Computed values

Within DFT (r2SCAN), double perovskite Sr$_{2}$CuOsO$_{6}$ (remark: doubtful) is found to have a net spin moment of 0.24 Bohr magnetons per atom.
The (100) surface of Hf$_{2}$TiNbN$_{4}$ (I$\bar{4}$m2) (4.4 Å slab) was studied in DFT (r2SCAN), where its calculated bandgap equals 0.00 eV.
Within DFT (r2SCAN), the (110) surface of MgZrRuRh (F$\bar{4}$3m) (8.9 Å slab) is found to have a surface energy σ of 2.01 J/m².
Ga on the Zn site (site 3 of 3) in MgCd$_{2}$Zn$_{3}$Te$_{6}$ (Pm) (1 of 12 replaced) was studied in hybrid DFT (HSE06), where its substitutional energy equals 1.18 eV.
Within DFT-PBEsol, the (100) surface of GaMoO4F (P4/nmm) (10.2 Å film) is found to have a surface energy σ of 0.44 J/m².
The (001) surface of Ti$_{6}$CoCu$_{5}$ (C2/m) (6.3 Å slab) was studied in DFT (r2SCAN), where its mean density of states in a window of roughly ±0.2 eV centred on E$_{F}$ equals 0.931 states/eV per atom, its near-E$_{F}$ spin polarization equals 30.27 % and its maximum local spin moment equals 1.484 μ_B.
Within AM05, neutral interstitial F in RbAgSiF$_{6}$ (P312) (27-atom host supercell, chemical potentials taken from the elemental phases) (remark: doubtful: it includes the strain energy of another functional's geometry) is found to have a ΔE$_{f}$ of -1.13 eV.
A neutral vacant P site (site 6 of 6) in In$_{3}$GaAl$_{2}$P$_{6}$ (Pm) (24-atom host supercell, chemical potentials taken from the elemental phases) was studied in hybrid DFT (HSE06) (remark: doubtful: it includes the strain energy of another functional's geometry), where its ΔE$_{f}$ equals 3.96 eV.
A neutral vacant La site in La$_{4}$RhPd (P4/mcc) (24-atom supercell) was studied in DFT-PBEsol, where its mean density of states in a window of roughly ±0.4 eV centred on E$_{F}$ equals 1.135 states/eV per atom.
Within DFT (LDA), the (001) surface of marcasite-type NiSe$_{2}$ (Pnnm) (5.4 Å slab) is found to have a calculated bandgap of 0.00 eV.
Sb on the Sn site (next to 6 Au, 2 In and 2 Pd) in PdAu$_{4}$InSn$_{2}$ (Pm) (1 of 8 replaced) was studied in DFT-PBEsol, where its mean density of states in a window of roughly ±0.4 eV centred on E$_{F}$ equals 0.348 states/eV per atom.
A slab cut parallel to the (010) plane of KLi$_{2}$Sb (roughly 14 angstroms thick, using the ordered phase's crystallographic axes, outermost lithium atoms replaced by indium) was studied in TM, where its ionization potential (IP) equals 4.07 eV.
Within DFT-PBEsol, the (110) surface of Co$_{4}$PtNi (Pmm2) (8.2 Å slab) is found to have an E$_{vac}$ − E$_{F}$ of 5.24 eV.
Within AM05, La2Sc2BiSb (I4mm) is found to have a formation energy from the elements of -0.80 eV/atom.
An atomically thin sheet of CoSb$_{2}$O$_{3}$Br$_{2}$ was studied in PBEsol+U (remark: not the ground state), where its maximum local spin moment equals 2.685 μ_B.
Within DFT (r2SCAN), the (101) surface of VFe$_{2}$Pt$_{3}$ (P4/mmm) (10.5 Å slab) (remark: doubtful) is found to have a surface energy σ of 2.27 J/m².